DFT results

1. SbVSe4 (space group P2/m), sheet, 1 layer: PBE+D3(BJ) (remark: doubtful) total magnetic moment per atom 0.2 μB per atom
2. CoNiBr4 (space group C2/m), two-dimensional crystal, number of layers: 1: rev-vdW-DF2 total magnetic moment per atom 0.8 μB per atom
3. Ni (space group Fm-3m), (111) surface, 6.0 Å film: PBE (remark: doubtful) total magnetic moment per atom 0.7 μB per atom
4. (110)-oriented FePtNi2 surface (space group Pmmm), thickness t = 8.4 Å: r2SCAN total magnetic moment per atom 1.2 μB per atom
5. MnCoNi2 (space group Pmmm), (110) surface, 6.1 Å film: PBEsol (remark: not the ground state; doubtful) total magnetic moment per atom 1.6 μB per atom
6. L10 FePd (space group P4/mmm), (110) surface, 9.4 Å film: RPBE total magnetic moment per atom 1.7 μB per atom
7. HfVS4 (space group P2/m), sheet, 1 layer: optB88-vdW total magnetic moment per atom 0.2 μB per atom
8. Co3Ag (space group Pm-3m): r²SCAN+rVV10 total magnetic moment per atom 1.4 μB per atom
9. KCrSb2S7 (space group C2): PBE total magnetic moment per atom 0.3 μB per atom
10. L12 Fe3Pd: PBE total magnetic moment per atom 2.1 μB per atom
11. (010)-oriented ScMnAu4 surface (space group C2/m), thickness t = 7.2 Å: PBE total magnetic moment per atom 0.7 μB per atom
12. CoPd2Ni2 (space group I4mm): PBE total magnetic moment per atom 0.8 μB per atom
13. HfCoNiSi2 (space group I-4m2): PBE total magnetic moment per atom 0.2 μB per atom
14. lithium manganese phosphate (space group I-4): PBEsol total magnetic moment per atom 0.7 μB per atom
15. (11-20)-oriented CoPd surface (space group P-6m2), thickness t = 6.6 Å: PBEsol total magnetic moment per atom 1.1 μB per atom
16. (10-10)-oriented diiron silicide surface (space group P-3m1), thickness t = 6.8 Å: PBE total magnetic moment per atom 1.1 μB per atom
17. CoNi6 (space group C2/m): PBEsol total magnetic moment per atom 0.8 μB per atom
18. manganese phosphorus triselenide (space group C2/m), two-dimensional crystal, 2-layer: LDA (remark: not the ground state) total magnetic moment per atom 1.0 μB per atom
19. (100)-oriented La2Co2O3Se2 surface (space group I4/mmm), thickness t = 4.0 Å: r2SCAN (remark: not the ground state) total magnetic moment per atom 0.5 μB per atom
20. Ni2P2Se5S, two-dimensional crystal: PBE (remark: not the ground state) total magnetic moment per atom 0.4 μB per atom
21. SrCaRu2O6 (space group I-42m): PBEsol total magnetic moment per atom 0.3 μB per atom
22. Fe2PBr (space group P4mm), two-dimensional crystal, 3-layer: LDA total magnetic moment per atom 1.1 μB per atom
23. Co3NiAl4 (space group Im-3m): PBE total magnetic moment per atom 0.1 μB per atom
24. Cu2Sb-type MnAlGe (space group P4/nmm), (100) surface, 7.8 Å film: PBE total magnetic moment per atom 0.9 μB per atom
25. Fe3Co (space group Cmmm), (010) surface, 4.0 Å film: PBEsol total magnetic moment per atom 2.4 μB per atom
26. ordered Zr0.5Ti0.5Si, slab model of the (100) surface, film thickness ~8 Å, plane indexed on the ordered lattice, V replacing the outermost Ti atoms: HSE06 total magnetic moment per atom 0.3 μB per atom
27. PtCoNi2Al4 (space group P4mm): SCAN total magnetic moment per atom 0.1 μB per atom
28. (110)-oriented Fe2CoMn surface (space group P4/mmm), thickness t = 3.9 Å: PBEsol total magnetic moment per atom 2.5 μB per atom
29. RuFe2Ni (space group P4/mmm), (110) surface, 8.4 Å film: PBEsol total magnetic moment per atom 1.7 μB per atom
30. (10-10)-oriented NiAs-type chromium antimonide surface, thickness t = 13.9 Å: PBE (remark: doubtful: a reported test of magnetic order or of stability may not show what is said of it) total magnetic moment per atom 1.4 μB per atom
31. rutile chromium dioxide: r2SCAN total magnetic moment per atom 0.7 μB per atom [measured: saturation moment per atom 0.67 μB (rutile, 0 K)]
32. (110)-oriented VNiSi surface (space group F-43m), thickness t = 9.6 Å: PBEsol total magnetic moment per atom 0.0 μB per atom